Compound  Symmetry  Case  Functional  Result  lab value
Na$_3$LiW$_2$Mo$_4$Se$_8$  P$\bar{1}$  -  r2SCAN  density ρ 6.65 g/cm3; E$_{coh}$ 4.33 eV atom⁻¹  -
ScWRu2  Fm-3m  -  r2SCAN  density ρ 11.67 g/cm3; signed distance to the hull of all other phases (positive above) 105 meV/atom; E$_{coh}$ 6.42 eV atom⁻¹; N(E$_F$) 0.77 per eV per atom  -
NaAc$_2$O$_2$  I4/mmm  -  r2SCAN+rVV10  density ρ 5.36 g/cm3; E$_{coh}$ 5.31 eV atom⁻¹  -
Nb$_2$AlSiAs$_2$  P$\bar{4}$m2  -  r2SCAN  density ρ 6.45 g/cm3; signed distance to the hull of all other phases (positive above) 130 meV/atom; E$_{coh}$ 5.04 eV atom⁻¹; N(E$_F$) 0.36 per eV per atom  -
Ca$_3$Hf$_5$C$_5$O$_3$  P4/nmm  -  r2SCAN  density ρ 9.00 g/cm3; signed distance to the hull of all other phases (positive above) 39 meV/atom; E$_{coh}$ 7.14 eV atom⁻¹; N(E$_F$) 0.07 per eV per atom  -
Ba3NiRu2O9  P63/mmc  -  r2SCAN  density ρ 6.73 g/cm3; signed distance to the hull of all other phases (positive above) -63 meV/atom; E$_{coh}$ 5.34 eV atom⁻¹  -
GaAsO$_4$ (gallium orthoarsenate)  P2/c  -  r2SCAN+rVV10  density ρ 4.45 g/cm3; signed distance to the hull of all other phases (positive above) 22 meV/atom; E$_{coh}$ 4.60 eV atom⁻¹  GaAsO4 (hexagonal, P3121): density = 4.2 g/cm³ (calculated from X-ray cell)
Bi$_4$Si$_3$S$_{12}$  I$\bar{4}$3d  -  r2SCAN+rVV10  density ρ 4.64 g/cm3; signed distance to the hull of all other phases (positive above) 137 meV/atom; E$_{coh}$ 3.68 eV atom⁻¹  -
TlLu$_7$Ge$_4$O$_{20}$  P$\bar{1}$  -  r2SCAN  density ρ 7.68 g/cm3; signed distance to the hull of all other phases (positive above) 29 meV/atom; E$_{coh}$ 6.16 eV atom⁻¹  -
Pt$_7$Au$_3$Se$_{20}$  C2/m  non-spin-polarized  r2SCAN+rVV10  density ρ 9.46 g/cm3; E$_{coh}$ 3.87 eV atom⁻¹; N(E$_F$) 0.303 per eV per atom  -
Ca$_3$TeO$_6$ (calcium orthotellurate)  P$\bar{3}$1c  -  r2SCAN  density ρ 3.98 g/cm3; signed distance to the hull of all other phases (positive above) 26 meV/atom; E$_{coh}$ 5.15 eV atom⁻¹  -
PbSn$_3$(PO$_4$)$_4$  P2$_1$  -  PBEsol  density ρ 4.90 g/cm3  -